Calculated properties

## TaV2Ge6 [C222]
r2SCAN results
shortest Ge–Ge distance: 2.57 angstrom
first-neighbor distance r(V–Ge): 2.59 angstrom
first-neighbor distance r(Ta–Ge): 2.67 angstrom

## AlV3O9 [C2/c]
r2SCAN results
band gap pressure coefficient: 5.5 meV/GPa
calculated volumetric deformation potential of the energy gap: -0.27 eV
calculated dE_g^dir/d ln V: -0.12 eV
bulk modulus of elasticity: 48.3 GPa